First-principles data

In$_2$Sc$_6$CN in Fm$\bar{3}$m, #225
functional: WC
remark: doubtful: it includes the strain energy of another functional's geometry
energy of mixing from Sc3InN and Sc3InC in the Pm-3m structure: -9.192 meV/atom